DFT results

* model SiOCH: methylated a-SiO₂, 2.8 Si-CH₃ nm⁻², 1.4 OH nm⁻², (tert-butyl)phosphine adsorbed, 1.45 nm² cell, gas at 10 Pa: transition-state theory on rev-vdW-DF2//r2SCAN+rVV10 (remark: not checked against measurements; one patch of a glass that a learned potential made; the slab may have a lower form) base-10 logarithm of the equilibrium fractional coverage of the intact adsorbate at 250 °C, without reactions -7.4
* clean (110) surface of tungsten, (cyclopentadienyl)trimethoxohafnium adsorbed on a full inhibitor layer of butanethiol (bound by BuSH → C4H9* + S* + ½ H2; 2.7 per nm²), less one molecule per cell,, 1.48 nm² cell, gas at 10 Pa: transition-state theory on r2SCAN+rVV10 (remark: not checked against measurements; with estimated vibrations) base-10 logarithm of the equilibrium fractional coverage of the intact adsorbate at 250 °C, without reactions -5.2
* amorphous Si₃N₄ film surface with NH₂ and NH site densities of 4.3 and 4.3 nm⁻², respectively, HfCl4 adsorbed on a full inhibitor layer of methanesulfonic acid (bound by MeSO3H + NH2* → CH3SO3* + NH3; 3.4 per nm²), 1.16 nm² cell, gas at 10 Pa: transition-state theory on ωB97M-V//r2SCAN+rVV10 (remark: not checked against measurements; one patch of a glass that a learned potential made; the slab has a lower form; with estimated vibrations) base-10 logarithm of the equilibrium fractional coverage of the intact adsorbate at 250 °C, without reactions 0.0
* TiN(111), with a full layer of O in the places of the next N, and H on one O in three, carrying the product of O-H* + RuO4 → O* and (RuO4·H)*, H2 adsorbed, 0.93 nm² cell, gas at 10 Pa: transition-state theory on r2SCAN+rVV10 (remark: not checked against measurements; a structure isn't fully relaxed; includes a rearrangement of the surface; the adsorbed molecule has a nearly broken bond; the reference surface relaxed to a lower form) base-10 logarithm of the equilibrium fractional coverage of the intact adsorbate at 250 °C, without reactions -1.0
* clean (0001) surface of ruthenium, trimethylaluminium adsorbed on a full inhibitor layer of butanethiol (bound by BuSH → C4H9S* + ½ H2; 5.7 per nm²), 1.57 nm² cell, gas at 10 Pa: transition-state theory on optB88-vdW//r2SCAN+rVV10 (remark: not checked against measurements; with estimated vibrations) base-10 logarithm of the equilibrium fractional coverage of the intact adsorbate at 250 °C, without reactions -7.6
* amorphous Al2O3 with 7.2 OH per nm², tetrakis(dimethylamido)hafnium adsorbed on a full inhibitor layer of butylphosphonic acid (bound by BuPO3H2 + OH* → PC4H10O3* + H2O; 5.4 per nm²), less one molecule per cell,, 1.11 nm² cell, gas at 10 Pa: transition-state theory on optB88-vdW//r2SCAN+rVV10 (remark: not checked against measurements; one patch of a glass that a learned potential made; the reference layer relaxed to a lower form; the slab has a lower form; with estimated vibrations) base-10 logarithm of the equilibrium fractional coverage of the intact adsorbate at 250 °C, without reactions -4.2
* amorphous HfO₂ with 6.7 OH/nm², H2 adsorbed on a full inhibitor layer of aniline (bound by aniline + OH* → C6H6N* + H2O; 4.2 per nm²), 1.19 nm² cell, gas at 10 Pa: transition-state theory on r2SCAN+rVV10 (remark: this method missed its lab check on layers' densities and losses; one patch of a glass that a learned potential made) base-10 logarithm of the equilibrium fractional coverage of the intact adsorbate at 250 °C, without reactions -9.5
* clean (111) surface of copper, C6H6 adsorbed, 0.88 nm² cell, gas at 10 Pa: transition-state theory on rev-vdW-DF2//r2SCAN+rVV10 (remark: this method missed its lab check on desorption) base-10 logarithm of the equilibrium fractional coverage of the intact adsorbate at 250 °C, without reactions -6.2